DFT results

| compound | space group | case | theory | remark | result |
|---|---|---|---|---|---|
| InGaZnO4 in the amorphous state | - | O atom (neighbours Ga at 1.91 Å (which has 5 O), Zn at 2.11 Å (4 O), In at 2.12 Å (6 O), In at 2.44 Å (6 O)), undefected host, quenched structure no. 7, broadening width 1 eV, energies corrected to reproduce the experimental peak in ZnO | LAK with a full core hole on r2SCAN geometries | such values missed their lab check; a learned potential made the glass | O K-edge absorption onset at a cross section of 0.25 Mb 531.85 eV; O K-edge XAS centroid (528–548 eV) 538.09 eV; O K-edge NEXAFS peak position (1st of 3) 534.8 eV; O K-edge XAS peak position (peak 2 of 3) 536.6 eV; O K-edge XANES peak position (peak 3 of 3) 545.1 eV |
| CH3C(C)CH3* → CH3C(C)CH2* + H* on Al/Ni-terminated NiAl(110) | - | - | optB88-vdW//rev-vdW-DF2 | not checked against measurements | ΔE of reaction with adsorbates at infinite separation 0.53 eV |
| Si(100)(2×1) with Cl–Si–Si–Cl dimers after replacement of Cl by F to a coverage of 6.8 × 10¹⁴ atoms/cm² | - | recoil ejection of F from the surface, outward normal impulse on an outermost fluorine atom bound to 1 surface silicon atom, 1.18 nm² simulation cell at 0 K | HSE06 on r2SCAN geometries | the same calculation in r2SCAN missed its lab check on differences between elements' cohesive energies | ΔE for removal of neutral F to infinity (all atoms frozen) 5.61 eV |
| second intermediate in the aqueous cleavage of the Sc-N bond of Sc(OH)2(H2O)-NHSc(OH)2(H2O) (a cluster model of ScN) by H2O2 (keeping its O-O bond) | - | 3 further explicit waters, etchant at 1 mol/L, a path on which the metal first binds the new group; at this point: with the bond whole and a new group other than water on the metal | B3LYP-D4/C-PCM | - | Sc–N(leaving group) distance 2.220 angstrom |
| monoclinic HfO2 | - | complex of a substitutional Ti impurity at the Hf site and interstitial O, charge -2, on the O site with 3 Hf at 2.04 to 2.14 Å, atom: Hf with 8 O at 2.05 to 2.37 Å, 1.9 Å from the defect | HSE06 ΔSCF on r2SCAN geometries | such values missed their lab check, which had only other elements; the frozen core may make Hf's shifts 10 to 20% too large | binding-energy shift of the Hf 4f photoemission peak from its position in the defect-free material -0.61 eV |
| D03 Ni3Sb | - | structure optimized with r2SCAN | PBEsol | the lattice has imaginary phonons at 295 K in one or more functionals | Sharvin conductance per unit area through the (001) plane 1.14 ×10¹⁵ S/m²; Sharvin conductance per unit area through the (110) plane 1.08 ×10¹⁵ S/m²; Sharvin conductance per unit area through the (111) plane 1.10 ×10¹⁵ S/m² |
| an isolated pair of neutral He and As atoms | - | lowest electronic state found, relative to the separate atoms | scalar-relativistic CCSD(T) | not checked against measurements | potential energy of interaction with the atoms 0.7 Å apart 57.00 eV; potential energy of interaction with the atoms 0.8 Å apart 34.55 eV; potential energy of interaction with the atoms 0.9 Å apart 21.35 eV; potential energy of interaction with the atoms 1 Å apart 13.57 eV; potential energy of interaction with the atoms 1.1 Å apart 8.965 eV; potential energy of interaction with the atoms 1.2 Å apart 6.218 eV |
| substitutional Mo atom in the topmost atomic layer of the stepped Ru(10-15) surface | - | - | rev-vdW-DF2 | - | Mo z-coordinate relative to the top atoms of the clean slab (positive towards vacuum) -0.01 angstrom; Mo offset from the lattice site 0.05 angstrom; Mo–Ru nearest-neighbour distance 2.50 angstrom; partial charge on Mo from Bader analysis 0.57 e; Δr_max (host atoms) 0.02 angstrom |
| isolated neutral Ca–Tl atom pair | - | lowest electronic state found, classical scattering, repulsive part of the potential, vs. center-of-mass energy | scalar-relativistic LDA | not checked against measurements | σ_m at 100 eV 4.81 Å²; σ_m at 300 eV 2.92 Å²; σ_m at 1000 eV 1.58 Å²; σ_m at 3000 eV 0.829 Å² |
| cubic BAs | F-43m | Si on B's site, charge +1, no free-carrier scattering, 1e20 defects/cm³ | PBEsol (partly with r2SCAN force constants) + T-matrix and Boltzmann transport | the same calculation in r2SCAN missed its lab check on dopants that give free carriers | LTC at 300 K with the defect modelled solely by its mass difference ΔM 781 W m-1 K-1; κ_L (300 K, defect IFC perturbation only) 305 W m-1 K-1 |
| bare Mo(110) | - | reaction C2H5S* → C2H5* + S* at a full inhibitor layer of diethyl sulfide (bound by Et2S → C2H5S* + C2H5*; 2.6 per nm²), 1.54 nm² cell | transition-state theory on optB88-vdW//r2SCAN+rVV10 | r2SCAN+rVV10 missed its lab check on layers' densities and losses; other bonds change too; the products may lie far above their lowest places; the reference surface relaxed to a lower form | log10 of the backward rate constant (s⁻¹) at 250 °C 4.5 |
| reaction 23 Mo(s) + Mo(C6H6)2(g) → 12 Mo2C(s) + 6 H2(g) | - | - | rev-vdW-DF2 | this method missed its lab check, putting depositions too far uphill | E_elec(products) − E_elec(reactants) -8.57 eV; ΔG at 200 °C with each gas at 1 bar -12.93 eV; ΔG at 300 °C with each gas at 1 bar -13.50 eV; ΔG at 400 °C with each gas at 1 bar -14.12 eV |
| ZnS | P6_3mc, hexagonal | I_2 stacking fault on (0001), spacing between periodic images d = 50 Å | HSE06 on r2SCAN geometries | a shift away from the gap comes only from the repetition | calculated band-gap shrinkage 0.012 eV; valence band maximum relative to that of the perfect crystal -0.002 eV; conduction-band-edge shift with respect to the defect-free crystal, ΔE_CBM -0.013 eV |
| the reaction SiH2CH2CHCH2* → SiHCH2CHCH2* + H* on Si-terminated NiSi2(111) | - | - | rev-vdW-DF2 | this method missed its lab check; the saddle is mainly another motion than the bond's breaking | activation barrier relative to the adsorbed reactant 0.60 eV |
| gaseous SnH2(SiH3) | - | name: dihydrido(silyl)tin | binary-encounter-Bethe (BEB) theory on Hartree-Fock orbitals with an ωB97M-V threshold | not checked against measurements | total electron ionization (EI) cross-section maximum 9.77 Å²; E(σ_max) for electron-impact ionization 54 eV |
| gas-phase dissociative electron attachment e⁻ + BMe(OH)2 → B(OH)2 + CH3⁻ | - | - | PBE0-D3(BJ)//ωB97X-D3(BJ) | not checked against measurements | thermochemical reaction threshold ΔE(0 K) 4.44 eV |